Simulation summary

Formula, Space group, Case, Method, Remark, Result, expt.
NiH3, Pm-3m, -, r²SCAN, -, mass density 5.576 g/cc; average distance from each atom to its closest neighbor 1.866 angstrom; length of lattice vector a 2.639 angstrom; average Ni-site bond length (12 nearest neighbors) 1.866 angstrom, -
BaHTeI, P63mc, -, r²SCAN, -, mass density 4.241 g/cc; average distance from each atom to its closest neighbor 2.572 angstrom; length of lattice vector a 5.809 angstrom; lattice parameter c 10.53 angstrom; mean first-shell distance ⟨R⟩ for the Te site 1.654 angstrom, -
Mg4Ir4Ga2SiGe, I4mm, -, r²SCAN, -, mass density 8.942 g/cc; average distance from each atom to its closest neighbor 2.549 angstrom; length of lattice vector a 5.821 angstrom; lattice parameter c 12.12 angstrom; mean first-shell distance ⟨R⟩ for the Mg site 2.869 angstrom, -
Rh3Fe, P63/mmc, -, r²SCAN, not the ground state, mass density 11.20 g/cc; average distance from each atom to its closest neighbor 2.657 angstrom; length of lattice vector a 5.370 angstrom; lattice parameter c 4.328 angstrom; average Fe-site bond length (12 nearest neighbors) 2.671 angstrom, -
AgAlSe2, Pna21, -, HSE, -, mass density 4.883 g/cc; average distance from each atom to its closest neighbor 2.457 angstrom; length of lattice vector a 6.978 angstrom; b lattice parameter 8.415 angstrom; lattice parameter c 6.781 angstrom; average Se-site bond length (4 nearest neighbors) 2.537 angstrom, "AgAlSe2 (chalcopyrite, I-42d): density 5.07 g/cm³ (X-ray)"
Ta2PbKO6, Fm-3m, +1% [110] uniaxial strain, r²SCAN, -, mass density 8.932 g/cc; average distance from each atom to its closest neighbor 2.177 angstrom; min. Pb–1NN distance 2.832 angstrom; d_max from Pb to its first coordination shell 2.875 angstrom; average transverse strain -0.322 %, -
Ta3Nb5N8, P-6m2, P-6m2 order with 19% unlike pairs, r²SCAN, -, mass density 10.71 g/cc; average distance from each atom to its closest neighbor 2.227 angstrom; length of lattice vector a 2.948 angstrom; lattice parameter c 23.06 angstrom, -
Ca2OS, Pmmn, -, GGA-PBEsol, -, mass density 2.850 g/cc; average distance from each atom to its closest neighbor 2.392 angstrom; length of lattice vector a 3.794 angstrom; b lattice parameter 4.535 angstrom; lattice parameter c 8.683 angstrom; mean first-shell distance ⟨R⟩ for the Ca site 2.282 angstrom, -
Mo6TaNb2, C2/m, -, GGA-PBEsol, -, mass density 10.88 g/cc; average distance from each atom to its closest neighbor 2.728 angstrom; length of lattice vector a 13.07 angstrom; b lattice parameter 4.476 angstrom; lattice parameter c 5.273 angstrom; conventional-cell β 111.2 °, -
BiAu2Cs4P, Amm2, -, HSE, -, mass density 5.944 g/cc; average distance from each atom to its closest neighbor 3.087 angstrom; length of lattice vector a 7.219 angstrom; b lattice parameter 11.50 angstrom; lattice parameter c 7.843 angstrom; average Bi-site bond length (2 nearest neighbors) 2.773 angstrom, -
Fr2PtF5, P4/mmm, -, r²SCAN, -, mass density 6.522 g/cc; average distance from each atom to its closest neighbor 2.326 angstrom; length of lattice vector a 6.486 angstrom; lattice parameter c 4.455 angstrom; average Pt-site bond length (6 nearest neighbors) 2.070 angstrom, -
MoV4Ge3, I4/mcm, -, r²SCAN, -, mass density 7.672 g/cc; average distance from each atom to its closest neighbor 2.490 angstrom; length of lattice vector a 9.554 angstrom; lattice parameter c 4.909 angstrom; average V-site bond length (15 nearest neighbors) 2.867 angstrom, -
CuAg3Se2, R-3m, -, r²SCAN, -, mass density 5.415 g/cc; average distance from each atom to its closest neighbor 2.342 angstrom; length of lattice vector a 8.251 angstrom; lattice parameter c 8.504 angstrom; shortest Ag–X distance (X any atom) 2.459 angstrom, "Ag1.5Cu0.5Se (alloy, fcc, Fm-3m): density 7.9 g/cm³ (573 K, X-ray diffraction)"
SnSe2, R-3m, -, r2SCAN+D3(BJ), -, mass density 5.828 g/cc; average distance from each atom to its closest neighbor 2.713 angstrom; length of lattice vector a 3.826 angstrom; lattice parameter c 37.31 angstrom; average Sn-site bond length (6 nearest neighbors) 2.713 angstrom, "SnSe2 (trigonal, P-3m1): density 6.01 g/cm³"
NbKN2, Fd-3m, -, HSE, -, mass density 3.114 g/cc; average distance from each atom to its closest neighbor 2.342 angstrom; length of lattice vector a 8.805 angstrom; average Nb-site bond length (4 nearest neighbors) 1.906 angstrom, -
Pt3Sn2S5Se5, P3m1, -, r2SCAN+D3(BJ), -, mass density 7.077 g/cc; average distance from each atom to its closest neighbor 2.523 angstrom; length of lattice vector a 3.677 angstrom; lattice parameter c 27.61 angstrom; average Sn-site bond length (6 nearest neighbors) 2.624 angstrom, -
CoPt3Ti3Al, C222, -, GGA-PBEsol, -, mass density 11.66 g/cc; average distance from each atom to its closest neighbor 2.590 angstrom; length of lattice vector a 5.491 angstrom; b lattice parameter 7.617 angstrom; lattice parameter c 5.550 angstrom; average Pt-site bond length (12 nearest neighbors) 2.746 angstrom, -
ordered Mg0.5Cd0.5S, P3m1, -, GGA-PBEsol, -, mass density 3.519 g/cc; average distance from each atom to its closest neighbor 2.470 angstrom; length of lattice vector a 4.078 angstrom; lattice parameter c 6.581 angstrom; average Cd-site bond length (4 nearest neighbors) 2.518 angstrom, -
Sn2TiWTe8, C2/m, -, r²SCAN, -, mass density 6.428 g/cc; average distance from each atom to its closest neighbor 2.797 angstrom; length of lattice vector a 14.04 angstrom; b lattice parameter 8.580 angstrom; lattice parameter c 7.511 angstrom; conventional-cell β 121.7 °, -
NbSrSe3, Pm-3m, -, r²SCAN, -, mass density 5.280 g/cc; average distance from each atom to its closest neighbor 2.752 angstrom; length of lattice vector a 5.082 angstrom; average Se-site bond length (2 nearest neighbors) 2.541 angstrom, -
Ir3Mo, Cmcm, -, GGA-PBEsol, -, mass density 19.65 g/cc; average distance from each atom to its closest neighbor 2.696 angstrom; length of lattice vector a 5.480 angstrom; b lattice parameter 9.494 angstrom; lattice parameter c 4.369 angstrom; average Mo-site bond length (12 nearest neighbors) 2.720 angstrom, -
VPb2O4, I4/mmm, -, r²SCAN, -, mass density 9.263 g/cc; average distance from each atom to its closest neighbor 2.123 angstrom; length of lattice vector a 3.806 angstrom; lattice parameter c 13.10 angstrom; average Pb-site bond length (9 nearest neighbors) 2.700 angstrom, -
PbZn3Se3Te, Imm2, -, HSE, -, mass density 5.818 g/cc; average distance from each atom to its closest neighbor 2.547 angstrom; length of lattice vector a 8.241 angstrom; b lattice parameter 9.415 angstrom; lattice parameter c 11.30 angstrom; average Pb-site bond length (4 nearest neighbors) 2.919 angstrom, -
Al5Cu2Co2Pt, C2/m, -, r²SCAN, -, mass density 7.082 g/cc; average distance from each atom to its closest neighbor 2.435 angstrom; length of lattice vector a 11.95 angstrom; b lattice parameter 4.000 angstrom; lattice parameter c 6.664 angstrom; conventional-cell β 122.2 °, -
TaGeBi, P4/nmm, -, r²SCAN, -, mass density 12.56 g/cc; average distance from each atom to its closest neighbor 2.801 angstrom; length of lattice vector a 3.824 angstrom; lattice parameter c 8.362 angstrom; average Bi-site bond length (9 nearest neighbors) 3.178 angstrom, -
Ir3PdGe2, P-6m2, -, r²SCAN, -, mass density 15.84 g/cc; average distance from each atom to its closest neighbor 2.559 angstrom; length of lattice vector a 4.248 angstrom; lattice parameter c 5.558 angstrom; average Pd-site bond length (3 nearest neighbors) 2.453 angstrom, -
Pb2Cd2HgSe5, Cm, -, HSE, -, mass density 6.278 g/cc; average distance from each atom to its closest neighbor 2.691 angstrom; length of lattice vector a 14.29 angstrom; b lattice parameter 4.397 angstrom; lattice parameter c 12.12 angstrom; conventional-cell β 120.9 °, -
Ag2UO4, Cmmm, -, r²SCAN, -, mass density 7.416 g/cc; average distance from each atom to its closest neighbor 2.166 angstrom; lattice parameter c 3.468 angstrom; average Ag-site bond length (6 nearest neighbors) 2.534 angstrom, -
Bi4Hg3La3, I-43d, -, r²SCAN, -, mass density 10.02 g/cc; average distance from each atom to its closest neighbor 3.115 angstrom; length of lattice vector a 10.71 angstrom; average Hg-site bond length (8 nearest neighbors) 3.162 angstrom, -
Bi4Zr3O12, I4/mmm, -, r2SCAN+D3(BJ), -, mass density 8.059 g/cc; average distance from each atom to its closest neighbor 2.133 angstrom; length of lattice vector a 3.988 angstrom; lattice parameter c 33.73 angstrom; mean first-shell distance ⟨R⟩ for the Zr site 2.036 angstrom, -
Zn2K2Rb2SiGe, Cm, ordered Cm structure with 50% unlike-atom pairs, r²SCAN, -, mass density 3.057 g/cc; average distance from each atom to its closest neighbor 2.975 angstrom; length of lattice vector a 14.70 angstrom; b lattice parameter 10.69 angstrom; lattice parameter c 10.02 angstrom; conventional-cell β 96.19 °, -
Pb2FeMoO6, Fm-3m, -, r²SCAN, -, mass density 8.753 g/cc; average distance from each atom to its closest neighbor 2.126 angstrom; length of lattice vector a 7.950 angstrom; average Pb-site bond length (12 nearest neighbors) 2.811 angstrom, -